Computed values

## missing O atom with 2 H atoms added, near the boundary of amorphous HfO2 on amorphous In2O3, z = 0.6 Å into amorphous In2O3, with z = 0 at interface 1
DFT-r2SCAN results
remark: one site in one model; one charge is only metastable; the passivant doesn't stay bonded at the defect; includes a wider rearrangement of the stack; the same calculation in HSE06 missed its lab check
thermodynamic charge-state transition energy (+4/+3) measured from the valence band top of amorphous In2O3: 3.63 eV